1. bare Si0.5Ge0.5(100) slab with surface dimers buckled in a p(2 × 2) pattern, F atom (bonded to Ge of the surface) of reacted SF6 (split into F3S (on Ge), F (on Ge) and 2 × F (on Si)), areal coverage of 0.82 per square nanometer: r²SCAN ΔSCF on r²SCAN+rVV10 geometries (remark: not checked against measurements; one random arrangement of the alloy; other products may be lower) F 1s binding energy shift relative to F bonded to S in gas-phase SF6 -5.96 eV, initial-state contribution to the fluorine 1s chemical shift from fluorine bonded to sulfur in SF6 vapour -2.94 eV, final-state term of ΔBE(F 1s) vs. gas-phase SF6 (reference F bonded to S) -3.02 eV
2. pristine (001) facet of m-HfO2, F atom (in C4F4; bonded to C; F-C 1.30 Å) of reacted hexafluorobutadiene (split into C4F4 (on Hf and O) and 2 × F (on Hf)), areal coverage of 0.95 per square nanometer: r²SCAN ΔSCF on r²SCAN+rVV10 geometries (remark: not checked against measurements; the surface is metastable, as it has a lower form; other products may be lower) F 1s BE shift from gas-phase C4F6 F bonded to C with a 1.31 Å F–C bond -0.77 eV, initial-state part of the F 1s shift (relative to F bonded to C in gaseous C4F6, F-C 1.31 Å) 0.77 eV, final-state (screening) part of the F 1s shift (relative to F bonded to C in gaseous C4F6, F-C 1.31 Å) -1.54 eV
3. amorphous Al2O3 bearing 7.2 OH groups per square nanometer, F atom (in a molecule with no bond to the surface; bonded to C; F-C 1.35 Å; one of 2 alike) of intact adsorbed hexafluorobutadiene, areal coverage of 0.90 per square nanometer: PBEsol ΔSCF on r²SCAN+rVV10 geometries (remark: not checked against measurements; one small patch, and a learned potential made the glass; the surface is metastable, as it has a lower form) F 1s BE shift from gas-phase C4F6 F bonded to C with a 1.35 Å F–C bond -1.30 eV
4. bare bixbyite In2O3(111), F atom (in FXe; bonded to Xe) of reacted XeF2 (split into FXe (on O) and F (on In)), coverage 0.56 per nm²: r²SCAN ΔSCF on r²SCAN+rVV10 geometries (remark: not checked against measurements; other products may be lower; less sure, as electrons probably drifted into a level that the hole pulls down; a charge-transfer final state, so the main line may lie higher) F 1s binding energy shift relative to F bonded to Xe in gas-phase XeF2 -2.62 eV, final-state term of ΔBE(F 1s) vs. gas-phase XeF2 (reference F bonded to Xe) -1.78 eV
5. bare C54-TiSi2(001), F atom (bonded to C) of intact adsorbed CF, coverage 0.64 per nm²: PBEsol ΔSCF on r²SCAN+rVV10 geometries (remark: not checked against measurements; the thin slab distorts; the surface is metastable, as it has a lower form; at best metastable, as a reacted form is lower) F 1s binding energy shift relative to F bonded to H in gas-phase HF (work function of the adsorbate-free surface added) -4.96 eV
6. cubic Y2O3 (space group #206), complex of a fluorine substitutional on oxygen and a fluorine substitutional on oxygen (FO–FO), charge 0, atom: F with 4 Y at 2.28 to 2.56 Å, 1 F at 2.48 Å and 3 O at 2.77 to 2.88 Å, part of the defect: r²SCAN ΔSCF (remark: such values missed their lab check, which had only other elements) F 1s core-level shift with respect to F_O in the +1 charge state -0.53 eV, F 1s BE shift due to initial-state effects, relative to the F-on-O defect at q = +1 -0.54 eV, core-hole screening contribution to the F 1s binding-energy shift with respect to substitutional F_O with charge +1 0.01 eV
7. clean NiSi(010) slab (Miller indices referred to the Pnma cell with b shortest), F atom (bonded to C; one of 6 alike) of intact adsorbed hexafluorobutadiene, areal coverage of 0.89 per square nanometer: r²SCAN ΔSCF on r²SCAN+rVV10 geometries (remark: not checked against measurements; the thin slab distorts; the surface is metastable, as it has a lower form; at best metastable, as a reacted form is lower) ΔEB(F 1s) + Φ(adsorbate-free surface), relative to the average over 6 F bonded to C in gaseous C4F6 -3.53 eV, initial-state part of the F 1s shift (relative to F bonded to C in gaseous C4F6, a mean over 6 such atoms, after adding the adsorbate-free surface's work function) -1.05 eV, final-state (screening) part of the F 1s shift (relative to F bonded to C in gaseous C4F6, a mean over 6 such atoms, after adding the adsorbate-free surface's work function) -2.48 eV
8. tetragonal SnO, complex of a fluorine substitutional on oxygen and a potassium substitutional on tin (FO–KSn), charge 0, atom: F with 3 Sn at 2.31 to 2.37 Å, 1 K at 2.53 Å and 4 O at 2.61 to 2.83 Å, part of the defect: r²SCAN ΔSCF (remark: such values missed their lab check, which had only other elements) F 1s core-level shift with respect to F_O in the +1 charge state -0.44 eV, F 1s BE shift due to initial-state effects, relative to the F-on-O defect at q = +1 -0.59 eV, core-hole screening contribution to the F 1s binding-energy shift with respect to substitutional F_O with charge +1 0.15 eV
9. 4H-SiC (space group #186), complex of a fluorine substitutional on carbon and a gallium substitutional on silicon (FC–GaSi), 4H polytype, charge 0, on the Si site with 4 C at 1.89 to 1.90 Å and the C site with 4 Si at 1.89 Å, atom: F with 1 Si at 1.66 Å and 1 Ga at 2.07 Å, part of the defect: HSE06 ΔSCF on r²SCAN geometries (remark: such values missed their lab check, which had only other elements) F 1s core-level shift with respect to F_C in the +1 charge state -1.11 eV
10. bixbyite Sc2O3, complex of a fluorine substitutional on oxygen and a fluorine substitutional on oxygen (FO–FO), charge -2, atom: F with 3 Sc at 2.04 to 2.19 Å, 1 F at 2.38 Å and 2 O at 2.59 to 2.64 Å, part of the defect: PBEsol ΔSCF on r²SCAN geometries (remark: such values missed their lab check, which had only other elements) F 1s core-level shift with respect to F_O in the +1 charge state -1.29 eV
11. bare MgO(100), F atom (in F5W; bonded to W; one of 2 alike) of the adsorbed product of the step WF6 → WF5* + F*, coverage 0.71 per nm²: PBEsol ΔSCF on r²SCAN+rVV10 geometries (remark: not checked against measurements; the product may have lower forms) F 1s binding energy shift relative to F bonded to W in gas-phase WF6 -4.37 eV
12. A-type La2O3, complex of a fluorine substitutional on oxygen and a zirconium substitutional on lanthanum (FO–ZrLa), charge +2, on the O site with 6 La at 2.73 Å, atom: F with 5 La at 2.65 to 2.89 Å, 6 O at 2.96 to 3.18 Å and 1 Zr at 3.19 Å, part of the defect: r²SCAN ΔSCF (remark: such values missed their lab check, which had only other elements) F 1s core-level shift with respect to F_O in the +1 charge state -0.13 eV, F 1s BE shift due to initial-state effects, relative to the F-on-O defect at q = +1 -0.12 eV, core-hole screening contribution to the F 1s binding-energy shift with respect to substitutional F_O with charge +1 -0.01 eV